DFT results

With HSE06 hybrid DFT, we obtain for Cr_Au in AuIn2 in Fm-3m, cubic (1 out of 8) an energy of substitution of 1.31 eV. With vdW-DF2, we obtain for Ge substituting for In (site 2 of 3) in In3PAs2 in P21 (1 in 12) (remark: doubtful: it includes the strain energy of another functional's geometry) an energy of substitution of 0.87 eV. Calculations on Cd_Pd in TaPd in P4/nmm, tetragonal (1 out of 16) with HSE06 hybrid DFT (remark: doubtful: it includes the strain energy of another functional's geometry) yield an energy of substitution of 1.84 eV. Calculations on S substituting for Se (site 1 of 3) in monoclinic As2Se3 in P21/c (1 in 24) with r2SCAN+D3(BJ) yield an energy of substitution of -0.21 eV. Calculations on La_Y in Y2PtCu4Ga3 in P-4m2, tetragonal (1 out of 8) with HSE06 hybrid DFT (remark: doubtful: the cells may differ in a second way, such as a distortion that only some of them made, so their differences needn't come from the stated change) yield an energy of substitution of -0.04 eV. Calculations on Zr_Ta (site 1 of 3) in Ta5In in C2/m, monoclinic (1 out of 20) with r2SCAN meta-GGA yield an energy of substitution of -0.16 eV. Calculations on Cu_Ni in double perovskite Sr2NiWO6 in I4/m, tetragonal (1 out of 4) with DFT (PBEsol) (remark: doubtful: the cell isn't fully relaxed) yield an energy of substitution of 0.67 eV. Calculations on Pt_Ni in InNiBi in F-43m, cubic (1 out of 8) with PET-OMat-S (machine-learned potential) yield an energy of substitution of -0.80 eV. Calculations on Cu_Co in YTi2Co2 in I4/mmm, tetragonal (1 out of 10) with r2SCAN meta-GGA yield an energy of substitution of 0.38 eV. Calculations on S substituting for O in Sc6Al2O in Fm-3m (1 in 4) with DFT-LDA (remark: doubtful: it includes the strain energy of another functional's geometry) yield an energy of substitution of 3.64 eV. Calculations on Co substituting for Ni in CuNiP in F-43m (1 in 8) with DFT-LDA (remark: doubtful: it includes the strain energy of another functional's geometry) yield an energy of substitution of -0.01 eV. Calculations on Zr_Ti in TiClI2 in Ama2, orthorhombic (1 out of 8) with r2SCAN+rVV10 (remark: doubtful: the cells may differ in a second way, such as a distortion that only some of them made, so their differences needn't come from the stated change) yield an energy of substitution of -1.12 eV. With DFT-LDA, we obtain for Cu_Cd (site 1 of 2) in Cd2Zn2Se3Te in R3m, rhombohedral (1 out of 8) (remark: doubtful: it includes the strain energy of another functional's geometry) an energy of substitution of 1.16 eV. Calculations on La_Sr in SrYZn2Ga2 in C2/m, monoclinic (1 out of 4) with WC (remark: doubtful: it includes the strain energy of another functional's geometry) yield an energy of substitution of -0.07 eV. With SevenNet-l3i5 (machine-learned potential), we obtain for S_O (site 4 of 4) in monoclinic LaTaO4 (1 out of 16) an energy of substitution of 3.51 eV. With PET-MAD-S 1.6 (machine-learned potential), we obtain for Ag_In in MgLaZnIn2 in I-4m2, tetragonal (1 out of 10) an energy of substitution of 0.35 eV. Calculations on Nb_Au in body-centered cubic Au (1 out of 32) with HSE06 hybrid DFT (remark: doubtful: it includes the strain energy of another functional's geometry) yield an energy of substitution of 0.33 eV. With HSE06 hybrid DFT, we obtain for B_N in Ti4InBiN2 in P-6m2, hexagonal (1 out of 8) an energy of substitution of 1.85 eV. Calculations on Sb_As in Be2Si2P3As in C2, monoclinic (1 out of 6) with r2SCAN meta-GGA yield an energy of substitution of 1.13 eV. Calculations on Ge_Bi (9-fold site) in Sr2Bi3 in C2/m, monoclinic (1 out of 15) with PET-MAD-S 1.6 (machine-learned potential) yield an energy of substitution of 0.72 eV. Calculations on Al_Cd in Ag2CdSnSe4 in Pm, monoclinic (1 out of 4) with DFT (PBEsol) yield an energy of substitution of -1.20 eV. With optB88-vdW, we obtain for La_Ba in BaMg2 in P63/mmc, hexagonal (1 out of 12) (remark: doubtful: it includes the strain energy of another functional's geometry) an energy of substitution of 0.41 eV. Calculations on Ge_P (site 2 of 3) in Ga4BP5 in I-4m2, tetragonal (1 out of 25) with r2SCAN meta-GGA yield an energy of substitution of 1.49 eV. Calculations on In substituting for Ga (8-fold site) in Y3Ir2Ga9 in C2/m (1 in 18) with PET-MAD-S 1.6 (machine-learned potential) yield an energy of substitution of 0.31 eV. Calculations on Bi substituting for Se in TlAuSe in C2/m (1 in 12) with optPBE-vdW (remark: doubtful: it includes the strain energy of another functional's geometry) yield an energy of substitution of 1.33 eV. With r2SCAN meta-GGA, we obtain for Se_Te in Sc2AsTe in R-3m, rhombohedral (1 out of 7) an energy of substitution of -0.83 eV. Calculations on Ge_Si (next to 4 Pt, 3 Si and 3 Ti) in TiPtSi2 in Pmn21, orthorhombic (1 out of 16) with r2SCAN meta-GGA yield an energy of substitution of 0.57 eV. Calculations on P_O in Li3SrNb4O12 in Im-3, cubic (1 out of 24) with vdW-DF-cx (remark: doubtful: it includes the strain energy of another functional's geometry) yield an energy of substitution of 6.75 eV. With DFT-LDA, we obtain for S_O (next to 1 Ti) in K2Ti2O5 in C2/m, monoclinic (1 out of 20) (remark: doubtful: it includes the strain energy of another functional's geometry) an energy of substitution of 2.87 eV. With MS0, we obtain for a vanadium atom occupying a W lattice site in W3Ru in Pm-3n, cubic (1 out of 24) (remark: doubtful: it includes the strain energy of another functional's geometry) an energy of substitution of -0.76 eV. With r2SCAN+rVV10, we obtain for In substituting for Nb in a sheet of NbTe2 (1 in 12) (remark: doubtful: it includes the strain energy of another functional's geometry) an energy of substitution of 1.91 eV. Calculations on Na_In (site 2 of 3) in Pt3In2 in P63/mmc, hexagonal (1 out of 16) with DFT (PBEsol) (remark: doubtful) yield an energy of substitution of 1.73 eV.